First-principles data

low-density amorphous InGaZnO4 (5.53 g/cm³), Zn atom (bonded to 5 O; to 4 O without the defect; 3.52 Å from the defect) at interstitial H (charge +1; as a hydroxyl; nearest metals Zn at 2.5 Å, Ga at 2.5 Å, Zn at 2.5 Å, Ga at 2.7 Å and Zn at 3.0 Å) / LAK on r²SCAN geometries (remark: such values missed their lab check; a learned potential made the glass) / ⁶⁷Zn quadrupole coupling C_Q (eQV_zz/h): -14.7 MHz
a-InGaZnO (In:Ga:Zn = 2:1:2), Zn atom (bonded to 4 O at 1.93 to 1.97 Å), defect-free quenched configuration #3 / r2SCAN meta-GGA (remark: such values missed their lab check; a learned potential made the glass) / ⁶⁷Zn quadrupole coupling C_Q (eQV_zz/h): 16.6 MHz / ηQ: 0.73
a-InGaZnO (In:Ga:Zn = 1:1:2), Zn atom (bonded to 4 O at 1.90 to 2.23 Å), defect-free quenched configuration #3 / HSE06 on r²SCAN geometries (remark: such values missed their lab check; a learned potential made the glass; the sign means little, as η is near 1) / ⁶⁷Zn quadrupole coupling C_Q (eQV_zz/h): -33.8 MHz
a-InGaZnO (In:Ga:Zn = 1:1:4), Zn atom (bonded to 4 O; 3.97 Å from the defect) at an O vacancy holding one H (charge +1; as H on metal; the missing O was bonded to 1 Ga and 2 Zn; nearest metals Ga at 1.7 Å, Zn at 1.9 Å, Zn at 2.9 Å, Ga at 3.4 Å and Zn at 3.4 Å) / HSE06 on r²SCAN geometries (remark: such values missed their lab check; a learned potential made the glass) / ⁶⁷Zn quadrupole coupling C_Q (eQV_zz/h): 13.1 MHz
amorphous Ga-Zn oxide (Ga:Zn = 1:5), Zn atom (bonded to 4 O; to 3 O without the defect; 2.67 Å from the defect) at an O vacancy (charge +2; the missing O was bonded to 1 Ga and 2 Zn; nearest metals Zn at 2.3 Å, Zn at 2.6 Å, Zn at 2.7 Å, Zn at 2.7 Å and Ga at 3.1 Å) / r2SCAN meta-GGA (remark: such values missed their lab check; a learned potential made the glass; includes a lasting rearrangement of the glass) / ⁶⁷Zn quadrupole coupling C_Q (eQV_zz/h): 25.3 MHz / ηQ: 0.73
a-InGaZnO (In:Ga:Zn = 1:3:6), Zn atom (bonded to 4 O; 2.54 Å from the defect) at interstitial H (charge -1; as a hydroxyl; nearest metals Zn at 2.4 Å, Zn at 2.5 Å, Zn at 2.6 Å, Ga at 2.6 Å and Zn at 3.0 Å) / r2SCAN meta-GGA (remark: such values missed their lab check; a learned potential made the glass; metals trap two of the electrons, and in HSE06 such forms are almost never as stable as charge +1; includes a lasting rearrangement of the glass) / ⁶⁷Zn quadrupole coupling C_Q (eQV_zz/h): -22.3 MHz / ηQ: 0.41
amorphous indium-zinc oxide (1:3 In:Zn), Zn atom (bonded to 4 O; 3.18 Å from the defect) at an O vacancy (charge 0; the missing O was bonded to 2 In and 2 Zn; nearest metals Zn at 1.6 Å, In at 2.0 Å, Zn at 2.2 Å, In at 2.6 Å and Zn at 2.7 Å) / LAK on r²SCAN geometries (remark: such values missed their lab check; a learned potential made the glass; it may ionize in a larger cell) / ⁶⁷Zn quadrupole coupling C_Q (eQV_zz/h): 16.2 MHz
a-InGaZnO (In:Ga:Zn = 5:1:6), Zn atom (bonded to 5 O; 3.40 Å from the defect) at interstitial H (charge +1; as a hydroxyl; nearest metals Zn at 2.6 Å, Ga at 2.7 Å, Zn at 2.8 Å, Zn at 2.8 Å and In at 2.9 Å) / LAK on r²SCAN geometries (remark: such values missed their lab check; a learned potential made the glass) / ⁶⁷Zn quadrupole coupling C_Q (eQV_zz/h): 9.3 MHz
amorphous indium-zinc oxide (1:5 In:Zn), Zn atom (neighbours O at 1.90, 1.96 and 2.03 Å; H at 1.66 Å; nearest metal Zn at 2.71 Å; 1.66 Å from the defect) at interstitial H (charge -1; as H on metal; nearest metals Zn at 1.7 Å, Zn at 1.9 Å, In at 2.5 Å, Zn at 2.6 Å and Zn at 2.7 Å) / LAK on r²SCAN geometries (remark: such values missed their lab check; a learned potential made the glass; usually not the lowest form at this charge) / ⁶⁷Zn quadrupole coupling C_Q (eQV_zz/h): -25.3 MHz / ηQ: 0.83
a-InGaZnO (In:Ga:Zn = 3:1:2), Zn atom (bonded to 4 O and 1 H; to 4 O without the defect; 2.13 Å from the defect) at interstitial H (charge -1; as H on metal; nearest metals Ga at 1.6 Å, Zn at 2.1 Å, In at 3.1 Å, Zn at 3.2 Å and In at 3.3 Å) / HSE06 on r²SCAN geometries (remark: such values missed their lab check; a learned potential made the glass; usually not the lowest form at this charge; includes a lasting rearrangement of the glass) / ⁶⁷Zn quadrupole coupling C_Q (eQV_zz/h): 21.7 MHz
a-InGaZnO (In:Ga:Zn = 1:3:2), Zn atom (bonded to 4 O; 3.34 Å from the defect) at interstitial H (charge +1; as a hydroxyl; nearest metals Zn at 2.4 Å, In at 2.5 Å, In at 2.8 Å, Ga at 2.9 Å and Zn at 2.9 Å) / r2SCAN meta-GGA (remark: such values missed their lab check; a learned potential made the glass) / ⁶⁷Zn quadrupole coupling C_Q (eQV_zz/h): 16.7 MHz / ηQ: 0.76